Computed values

[PBEsol+DMFT at 600 K] ordered Mg0.5Cd0.5Cr2O4 [F-43m]: relative spectral weight of the magnetic ions at the poorer edge of that gap = 82 %
[PBEsol+DMFT at 600 K] MnVO3 [P-1], double counting: following, kelvin: 600: relative spectral weight of the magnetic ions at the poorer edge of that gap = 84 %
[PBEsol+DMFT at 600 K] Rb2LiMoCl6 [R-3m]: relative spectral weight of the magnetic ions at the poorer edge of that gap = 80 %
[PBEsol+DMFT at 600 K] Mn5O8 [R-3], double counting: following, kelvin: 600: relative spectral weight of the magnetic ions at the poorer edge of that gap = 59 %
[PBEsol+DMFT at 600 K] KLaTcO4 [C2/m]: relative spectral weight of the magnetic ions at the poorer edge of that gap = 68 %
[PBEsol+DMFT at 600 K] CaFeO2 [P-42_1m]: relative spectral weight of the magnetic ions at the poorer edge of that gap = 78 %
[PBEsol+DMFT at 600 K] TmCrO3 [Pnma] (remark: 4f levels left out): relative spectral weight of the magnetic ions at the poorer edge of that gap = 82 %
[PBEsol+DMFT at 600 K] vanadium phosphorus trisulfide [C2/m], double counting: following, kelvin: 600: relative spectral weight of the magnetic ions at the poorer edge of that gap = 54 %
[PBEsol+DMFT at 600 K] Ba2NiTeO6 [R-3m]: relative spectral weight of the magnetic ions at the poorer edge of that gap = 9 %
[PBEsol+DMFT at 600 K] MnVSe2 [P4/mmm], double counting: following, kelvin: 600: relative spectral weight of the magnetic ions at the poorer edge of that gap = 31 %
[PBEsol+DMFT at 600 K] KNaNi2O4 [C2/m], double counting: following, kelvin: 600: relative spectral weight of the magnetic ions at the poorer edge of that gap = 49 %
[PBEsol+DMFT at 600 K] LaVS3 [Pnma], double counting: following, kelvin: 600: relative spectral weight of the magnetic ions at the poorer edge of that gap = 0.0 %
[PBEsol+DMFT at 600 K] Cs2CrBr4 [P4/mmm]: relative spectral weight of the magnetic ions at the poorer edge of that gap = 65 %
[PBEsol+DMFT at 600 K] La2NiRhO6 [P21/c], double counting: following, kelvin: 600: relative spectral weight of the magnetic ions at the poorer edge of that gap = 60 %
[PBEsol+DMFT at 600 K] strontium cobaltite [P6_3/mmc], double counting: following, kelvin: 600: relative spectral weight of the magnetic ions at the poorer edge of that gap = 0.0 %
[PBEsol+DMFT at 600 K] vanadium(III) oxybromide [Pmmn], double counting: following, kelvin: 600: relative spectral weight of the magnetic ions at the poorer edge of that gap = 84 %
[PBEsol+DMFT at 600 K] α-CoI2 [P-3m1], double counting: following, kelvin: 600: relative spectral weight of the magnetic ions at the poorer edge of that gap = 53 %
[PBEsol+DMFT at 600 K] CoIr2S4 [Fd-3m], double counting: following, kelvin: 600: relative spectral weight of the magnetic ions at the poorer edge of that gap = 25 %
[PBEsol+DMFT at 600 K] Na2CoTcO4 [P2/m], double counting: following, kelvin: 600: relative spectral weight of the magnetic ions at the poorer edge of that gap = 40 %
[PBEsol+DMFT at 600 K] La2Be2MnO7 [P2_12_12], double counting: following, kelvin: 600: relative spectral weight of the magnetic ions at the poorer edge of that gap = 60 %